DFT results

CH3CHNCH3 adspecies on the Al termination of Ni2Al3(10-11); rev-vdW-DF2; zero-point energy change on adsorption 0.04 eV; net Bader charge on the adsorbate -1.55 e; work function change on adsorption (one adsorbate per 1.21 nm²) -0.22 eV; highest harmonic wavenumber of the adsorbate 2985 cm-1
reaction HfH(cyclo[CCHCHCHCH])Cp(NH)Cl* → HfH(cyclo[CCHCHCHCH])Cp(NH)* + Cl* on Hf/N-terminated HfN(100); r2SCAN+rVV10//rev-vdW-DF2 (remark: the same calculation in rev-vdW-DF2 missed its lab check); activation barrier from the adsorbed reactant 0.18 eV
hydroxylated (-111) surface of monoclinic HfO2 with 2.3 terminal OH/nm² and 2.3 bridging OH/nm², band of the O-H stretch of OH bonded to Hf (one mode per cell) at the reacting site before the step O-H* + Ru(EtCp)(dmpd) → O-Ru(EtCp)* + Hdmpd (dmpd = 2,4-dimethylpentadienyl), 1.3 nm² cell; rev-vdW-DF2 (remark: not checked against measurements); infrared intensity (per cell, field normal to the surface) 12 km/mol
Ga2O3 in the amorphous phase, Ga atom (bonded to 5 O at 1.85 to 2.06 Å), defect-free, quenched sample 6; HSE06 on r2SCAN geometries (remark: such values missed their lab check; a learned potential made the glass); quadrupole coupling C_Q of ⁷¹Ga -11.3 MHz
all-amorphous SiO2-on-InGaZnO4 stack, O atom (bonded to 1 H at 0.97 Å, 1 Ga at 1.89 Å and 1 In at 2.22 Å; bonded to the added H; 6.3 Å into the amorphous InGaZnO4 from the interface) at C on O's site with added H (charge +7; 4.5 Å into the amorphous InGaZnO4 from the interface) in a stack; HSE06 ΔSCF (remark: atoms' shifts narrowly missed their lab check; one small model of the interface; includes a wider rearrangement of the stack; an unsure alignment; atoms move off their sites); core-level O 1s binding-energy shift (relative to the mean line inside the amorphous InGaZnO4 without the defect) 2.08 eV
oxygen interstitial close to the amorphous Al2O3/amorphous In3GaZn2O8 interface, 6.2 Å into the amorphous In3GaZn2O8 from interface 2, bonded to 1 In + 2 O at charge +2, bonded to 2 In + 1 Zn at charge -2; HISS (remark: one site in one model; a metastable level in HSE06; the glass itself may hold the carrier; the defect moves or rebonds away from this site; its depth differs with its charge; the same calculation in HSE06 missed its lab check); transition level above valence band of amorphous In3GaZn2O8 (0/-1) 2.54 eV
scandium nitride (ScN) (space group Fm-3m), in shear on (111) along [11-2], other stresses relaxed; RPBE (remark: the same calculation in r2SCAN missed its lab check; in r2SCAN an instability sets in before the peak); ideal shear strength (first peak of the true stress) 35.4 GPa
amorphous InZnO_x (In/Zn = 1/3), Zn atom (bonded to 4 O; 3.46 Å from the defect) at interstitial H (charge -1; as H on metal; nearest metals Zn at 1.5 Å, Zn at 1.8 Å, Zn at 2.1 Å, Zn at 2.7 Å and Zn at 3.1 Å); r2SCAN meta-GGA (remark: not checked against measurements; a learned potential made the glass; usually not the lowest form at this charge; without the cell's charged background, about 0.2 eV higher per unit of positive charge; with the core hole its sign may differ); initial-state Zn 1s binding-energy shift (relative to its element's mean in the defect-free film) -0.13 eV; initial-state Zn 1s binding-energy shift (relative to the same atom without the defect) -0.04 eV